Crystal; System; Functional; Remark; Result
amorphous In-Ga-Zn-O (In:Ga:Zn = 5:1:6); "In atom (bonded to 5 O; 3.61 Å from the defect) at an O vacancy holding one H (charge +1; as H on metal; the missing O was bonded to 1 In and 3 Zn; nearest metals Zn at 1.8 Å, In at 2.1 Å, Zn at 2.4 Å, Zn at 2.4 Å and In at 3.6 Å)"; LAK on r2SCAN geometries; "such values missed their lab check, which had only other elements; a learned potential made the glass"; quadrupole coupling C_Q of ¹¹⁵In -86 MHz
elementary step MoCl5* + B* → MoCl4* + BCl* on Mo(321); -; harmonic transition-state theory on r2SCAN+rVV10//rev-vdW-DF2; "the same calculation in rev-vdW-DF2 missed its lab check on barriers; the barrier may be far too high, as the path may not begin at the reactant's lowest pose; further bonds break past the saddle"; "log10 of the forward rate constant in s⁻¹ (200 °C, per site at unit coverages) -1.7; log10 of the forward rate constant in s⁻¹ (300 °C, per site at unit coverages) 0.8; log10 of the forward rate constant in s⁻¹ (400 °C, per site at unit coverages) 2.5; log10 of the backward rate constant in s⁻¹ (300 °C, per site at unit coverages) -3.5"
O/Ge(100), coverage 9.4 O nm⁻², adsorbed on the clean p(2×2) buckled-dimer reconstruction; reaction O(g) → O(surface), 1.28 nm² slab cell; HSE06//r2SCAN+rVV10; "r2SCAN+rVV10 missed its lab check on metals; a rebuilt layer, which a real surface needn't reach"; mean reaction energy (from zero up to this coverage) -5.35 eV
SiCl2 adsorbed on α-quartz SiO2(0001) with 9.7 geminal silanols per nm²; coverage 0.70 per nm², intact; RPBE-D3//r2SCAN+rVV10; the same calculation in r2SCAN+rVV10 missed its lab check; adsorption energy (negative if bound) -0.57 eV